Computed values

We ran r2SCAN+rVV10 on polar orthorhombic (Pca21) ZrO2 with Ti on 12.5% of the cation sites (clamped to the polar phase's (111) plane at -2% biaxial strain, in its own lowest orientation, one quasi-random Zr28Ti4O64 cell) and found that its effective CN of Ti is 6.2, its mean bond length around Ti is 2.016 Å, its effective CN of Zr is 6.7, its mean bond length around Zr is 2.128 Å, its effective CN of O is 3.3 and its mean bond length around O is 2.109 Å. When anatase-phase TiO<sub>2</sub> in which 2 Mg and 4 Sb replace Ti atoms in a cell of 12 formula units (lowest-energy configuration found, relaxed to zero stress, space group P-1) is calculated with r2SCAN+rVV10 (remark: not checked against measurements), the effective coordination number (ECN) of titanium is 5.7, the maximum Ti displacement from the ideal position is 0.16 Å, the mean bond distance around Sb is 1.972 Å, the shortest Sb–ligand distance is 1.931 Å, the effective coordination number (ECN) of antimony is 6 and the maximum Sb displacement from the ideal position is 0.05 Å. When an anatase TiO<sub>2</sub> supercell of 16 formula units with 1 Ti replaced by Y and 1 Li added interstitially (lowest-energy configuration found, zero stress, space group P1) is calculated with r2SCAN+rVV10 (remark: not checked against measurements), the effective coordination number (ECN) of titanium is 5.8, the maximum Ti displacement from the ideal position is 0.16 Å, the maximum O displacement from the ideal position is 0.33 Å, the mean bond distance around Li is 1.943 Å, the shortest Li–ligand distance is 1.906 Å and the effective coordination number (ECN) of lithium is 4.6. We ran r2SCAN+rVV10 on tetragonal (P42/nmc) Hf<sub>0.75</sub>Zr<sub>0.25</sub>O<sub>2</sub> doped with 6.25 at.% Ti (cation basis) (fully relaxed, single Hf<sub>23</sub>Zr<sub>7</sub>Ti<sub>2</sub>O<sub>64</sub> SQS) and found that its effective CN of Ti is 4.3, its mean bond length around Ti is 1.887 Å, its effective CN of Hf is 6.4, its mean bond length around Hf is 2.126 Å, its effective CN of Zr is 6.7 and its mean bond length around Zr is 2.149 Å.